Simulation summary

crystal & system & method & remark & core-level C 1s binding-energy shift (relative to C bonded to 3 H and C in gaseous Pd(acac)2) [eV] \\
\hline
(101) surface of α-cristobalite SiO$_{2}$ with a single-silanol density of 4.9 nm⁻² & C atom (in a molecule with no bond to the surface; bonded to 3 H and C; one of 4 alike) of intact adsorbed Pd(acac)2, surface coverage 0.61 nm⁻² & PBEsol ΔSCF on r2SCAN+rVV10 geometries & not checked against measurements & 0.12 \\